* fluorinated bixbyite Y2O3(111), with 3.1 bridging F per nm², after adsorbing 1.0 HF per nm², 1.94 nm² cell: HSE06//r2SCAN+rVV10 highest occupied level of the slab's upper half (relative to vacuum) -6.59 eV, lowest unoccupied level of the slab's upper half (relative to vacuum) -1.35 eV
* initially bare α-MoO3(010), after replacing 1.5 O per nm² by S, 1.29 nm² supercell: HSE06//r2SCAN+rVV10 (remark: the slab may be too thin) highest occupied level of the slab's upper half (relative to vacuum) -8.62 eV, lowest unoccupied level of the slab's upper half (relative to vacuum) -5.93 eV
* (001) surface of monoclinic WO<sub>3</sub>, bare at first, after ligand exchange of 0.9 O per nm² at a ratio of 2 Br per O, 1.08 nm² supercell: r2SCAN+rVV10 highest occupied level of the slab's upper half (relative to vacuum) -7.36 eV, lowest unoccupied level of the slab's upper half (relative to vacuum) -6.68 eV
* initially bare diamond(100), with symmetric dimers (2×1), after adsorbing 4.0 HF per nm², 1.01 nm² cell: r2SCAN+rVV10 (remark: r2SCAN+rVV10's magnetism here may be an artefact; this method missed its lab check on level shifts) highest occupied level of the slab's upper half (relative to vacuum) -6.35 eV, lowest unoccupied level of the slab's upper half (relative to vacuum) -3.83 eV